Simulation summary

BaSrCdTeO6 (Cm, No. 8), in the unit cell of BaSrZnTeO6 by r²SCAN -> wavenumber of the lowest-lying optical phonon at the Brillouin zone centre (negative if imaginary) 20.07 cm⁻¹, relative permittivity ε_r (electronic contribution, averaged over directions) 3.940, directionally averaged long-wavelength refractive index 1.985
NaPSe2 (R3m) by GGA-PBEsol (remark: doubtful) -> wavenumber of the lowest-lying optical phonon at the Brillouin zone centre (negative if imaginary) 102.2 cm⁻¹
Al4AsSb3 (I-42m, No. 121) by r²SCAN -> atomic volume 27.7 Å³/atom
Zr2TiAg3Zn3In3 (Cmm2, No. 35) by GGA-PBEsol -> polycrystalline P-wave velocity 4.372 km/s, isotropic aggregate V_S 2.231 km/s, Debye temperature from elastic constants 284.9 K